Calculated properties

Calculations on tetraisopropoxohafnium adsorbed on a full inhibitor layer of (dimethylamino)trimethylsilane (bound by SiMe3(NMe2) → SiC5H14N* + ½ H2; 1.9 per nm²) on clean Ru(0001) (1.57 nm² cell, gas at 10 Pa) with transition-state theory on optB88-vdW//r2SCAN+rVV10 (remark: not checked against measurements; with estimated vibrations) yield a log10 of the equilibrium fractional coverage by the intact molecule, ignoring reactions (250 °C) of -6.2.
With transition-state theory on rev-vdW-DF2//r2SCAN+rVV10, we obtain for the reaction Si(OH)(OtBu)3 → Si(OtBu)3* + OH* (Si(OH)(OtBu)3 = tris(tert-butoxy)(hydroxy)silane) at a full inhibitor layer of aniline (bound by aniline → C6H6N* + ½ H2; 2.6 per nm²) on bare Mo(110) (1.54 nm² cell, gas at 10 Pa) (remark: not checked against measurements; a product has no bond to the surface, and might desorb; an unconfirmed saddle; other bonds change too; the inhibitors move aside, over an unknown barrier; with estimated vibrations) a log10 of the net rate per site in s⁻¹, ignoring competing reactions (150 °C) of -31.4, a log10 of the net rate per site in s⁻¹, ignoring competing reactions (250 °C) of -26.1 and a log10 of the net rate per site in s⁻¹, ignoring competing reactions (350 °C) of -22.5.
With transition-state theory on rev-vdW-DF2//r2SCAN+rVV10, we obtain for the reaction O-H* + HfCpCl3 → O-HfCl3* + CpH (HfCpCl3 = trichloro(cyclopentadienyl)hafnium) at a full inhibitor layer of acetylacetone (enol) (bound by Hacac + OH* → C5H7O2* + H2O; 3.3 per nm²), less one molecule per cell, on amorphous HfO2 with 6.7 OH per nm² (1.19 nm² cell, gas at 10 Pa) (remark: not checked against measurements; one patch of a glass that a learned potential made; with estimated vibrations) a log10 of the net rate per site in s⁻¹, ignoring competing reactions (150 °C) of -14.8, a log10 of the net rate per site in s⁻¹, ignoring competing reactions (250 °C) of -12.3 and a log10 of the net rate per site in s⁻¹, ignoring competing reactions (350 °C) of -10.6.
Calculations on the reaction MoCl5 → MoCl4* + Cl* at a full inhibitor layer of 3-hexyne (bound by hexyne → C6H10*; 0.6 per nm²) on non-crystalline RuO₂ skin on Ru(0001) carrying 3.8 OH groups per nm² (native oxide of ruthenium, modelled) (1.57 nm² cell) with r2SCAN+rVV10 (remark: not checked against measurements; one patch of a glass that a learned potential made) yield a reaction energy (from the separated reactants to the adsorbed products) of -2.03 eV.
With transition-state theory on rev-vdW-DF2//r2SCAN+rVV10, we obtain for TiI4 adsorbed on a full inhibitor layer of aniline (bound by aniline → C6H6N* + ½ H2; 4.5 per nm²) on bare TiN(100) (1.78 nm² cell, gas at 10 Pa) (remark: not checked against measurements; with estimated vibrations) a log10 of the equilibrium fractional coverage by the intact molecule, ignoring reactions (400 °C) of -11.2.
Calculations on H2 adsorbed on a full inhibitor layer of dichlorodimethylsilane (bound by SiMe2Cl2 + H* → SiC2H6Cl* + HCl; 2.8 per nm²) on amorphous SiO₂ with 4.1 OH/nm² (1.45 nm² cell) with HSE06-D3(BJ)//r2SCAN+rVV10 (remark: r2SCAN+rVV10 missed its lab check on layers' densities and losses; one patch of a glass that a learned potential made; the slab has a lower form) yield a molecular adsorption energy (negative if bound) of -0.09 eV.
Calculations on the reaction CoCp2 → C10H9Co* + H* (by C-H scission; CoCp2 = bis(cyclopentadienyl)cobalt) on clean W(110) (1.13 nm² cell, gas at 10 Pa) with transition-state theory on optB88-vdW//r2SCAN+rVV10 (remark: r2SCAN+rVV10 missed its lab check on sticking probabilities) yield a log10 of the reverse rate constant in s⁻¹ (250 °C) of 2.2.
Calculations on H2 adsorbed on O-MoO₂Br*-bearing amorphous Al₂O₃ surface with 7.2 OH per nm², made by O-H* + MoO₂Br₂ → O-MoO₂Br* + HBr (1.11 nm² cell) with transition-state theory on optB88-vdW//r2SCAN+rVV10 (remark: not checked against measurements; one patch of a glass that a learned potential made; the slab has a lower form) yield a Arrhenius activation energy of molecular desorption (250 °C) of 0.04 eV, a log10 of the rate constant of molecular desorption in s⁻¹ (150 °C) of 12.7, a log10 of the rate constant of molecular desorption in s⁻¹ (250 °C) of 12.8, a log10 of the rate constant of molecular desorption in s⁻¹ (350 °C) of 12.8 and a log10 of the rate constant of molecular desorption in s⁻¹ (450 °C) of 12.8.
Calculations on the reaction Cl* + Hf(NMe2)4 → NMe2* + HfCl(NMe2)3 (Hf(NMe2)4 = tetrakis(dimethylamido)hafnium) on β-Si₃N₄(0001) terminated with 6.0 Cl/nm² and 6.0 NH/nm² (1.50 nm² cell) with optB88-vdW//r2SCAN+rVV10 (remark: not checked against measurements) yield a reaction energy (from the separated reactants to the adsorbed products) of -1.53 eV, a reaction energy (from the separated reactants to the separated products) of -0.81 eV and a desorption energy of the gaseous product of 0.72 eV.
Calculations on the reaction Ru(EtCp)2 → C14H17Ru* + H* (by C-H scission; Ru(EtCp)2 = bis(ethylcyclopentadienyl)ruthenium) at a full inhibitor layer of butanoic acid (bound by nPrCOOH → C4H7O2* + ½ H2; 6.1 per nm²), less one molecule per cell, on clean Cu(111) (1.48 nm² cell, gas at 10 Pa) with transition-state theory on r2SCAN+rVV10 (remark: not checked against measurements; an unconfirmed saddle; assumes that the H is carried off; the inhibitors move aside, over an unknown barrier; with estimated vibrations) yield a log10 of the net rate per site in s⁻¹, ignoring competing reactions (150 °C) of -17.2, a log10 of the net rate per site in s⁻¹, ignoring competing reactions (250 °C) of -14.0 and a log10 of the net rate per site in s⁻¹, ignoring competing reactions (350 °C) of -11.8.
Calculations on the reaction MoO2Cl2 → MoO2Cl* + Cl* at a full inhibitor layer of (dimethylamino)trimethylsilane (bound by SiMe3(NMe2) → SiC5H14N* + ½ H2; 1.9 per nm²) on pristine cubic TaN(100), distorted (1.54 nm² cell) with rev-vdW-DF2//r2SCAN+rVV10 (remark: not checked against measurements; its electronic state is in doubt; the ideal slab's distortion is peculiar to this cell) yield a reaction energy (from the separated reactants to the adsorbed products) of -5.12 eV.
With HSE06-D3(BJ)//r2SCAN+rVV10, we obtain for the reaction Ru(tmm)(CO)3 → Ru(tmm)(CO)2* + CO (Ru(tmm)(CO)3 = tricarbonyl(trimethylenemethane)ruthenium) on Si(100)-(2×1), with one Cl on each dimer atom (1.18 nm² cell) (remark: not checked against measurements) a reaction energy (from the separated reactants to the adsorbed products) of 1.07 eV, a reaction energy (from the separated reactants to the separated products) of 1.23 eV and a desorption energy of the gaseous product of 0.16 eV.
Calculations on the reaction O-H* + Ru(tmm)(CO)3 → O-Ru(CO)3(tmm·H)* (Ru(tmm)(CO)3 = tricarbonyl(trimethylenemethane)ruthenium) at a full inhibitor layer of butanethiol (bound by BuSH + OH* → C4H9S* + H2O; 5.7 per nm²), less one molecule per cell, on Co native oxide surface model: wurtzite CoO(0001), 5.7 OH/nm², all bridging (1.40 nm² cell, gas at 10 Pa) with transition-state theory on optB88-vdW//r2SCAN+rVV10 (remark: not checked against measurements; a higher saddle may lie on the way; from a constrained structure, not a true saddle; this method nearly closes the oxide's gap; with estimated vibrations) yield a Arrhenius activation energy of the reaction from the adsorbed state (250 °C) of 3.16 eV, a log10 of the rate constant of the reaction from the adsorbed state in s⁻¹ (250 °C) of -17.5 and a log10 of the reaction probability per collision (250 °C) of -29.9.
Calculations on tetrakis(dimethylamido)hafnium adsorbed on a full inhibitor layer of butanethiol (bound by BuSH → C4H9S* + ½ H2; 6.5 per nm²), less one molecule per cell, on NiAl(110) (clean surface) (0.92 nm² cell, gas at 10 Pa) with transition-state theory on optB88-vdW//r2SCAN+rVV10 (remark: not checked against measurements; the reference layer relaxed to a lower form; with estimated vibrations) yield a log10 of the equilibrium fractional coverage by the intact molecule, ignoring reactions (250 °C) of -5.3.